Calculated properties

Within DFT-HSE06, an isolated sheet of Ge4SSe3 (P21/m) (1 ML) is found to have an effective mass of electrons of 0.18 m₀.
YScN2 (yttrium scandium nitride) (Pmmm) was studied in HSEsol (remark: doubtful), where its effective mass of electrons equals 0.23 m₀.
Within rVV10, an isolated sheet of InSb3S6 (P21/m) (2 layers thick) (remark: doubtful: the cells may differ in a second way, such as a distortion that only some of them made, so their differences needn't come from the stated change) is found to have an effective mass of electrons of 0.39 m₀.
A sheet of H3CdSI3 (P1) (1 layer) was studied in GAM, where its effective mass of electrons equals 0.42 m₀.